First-principles data

We ran DD-r²SCAN on Au on Si's site next to Ga on Si's site in diamond cubic Si (Fd-3m) (in its lowest form at each charge) and found that its lowest principal value of the elastic dipole (positive if it expands the crystal) (charge +1, Fermi level at the valence band top) is 0.0 eV, its middle principal value of the elastic dipole (positive if it expands the crystal) (charge +1, Fermi level at the valence band top) is 1.9 eV and its highest principal value of the elastic dipole (positive if it expands the crystal) (charge +1, Fermi level at the valence band top) is 9.8 eV.

When V_In-Ca_In in InP (ground-state configuration along the migration path) is calculated with DFT (PBEsol) (remark: the pair may not be bound; a rival form or path lies close; the same calculation in r2SCAN missed its lab check), the lowest principal value of the elastic dipole (positive if it expands the crystal) (charge -4, Fermi level at the valence band top) is -8.4 eV, the middle principal value of the elastic dipole (positive if it expands the crystal) (charge -4, Fermi level at the valence band top) is -6.5 eV and the highest principal value of the elastic dipole (positive if it expands the crystal) (charge -4, Fermi level at the valence band top) is -5.9 eV.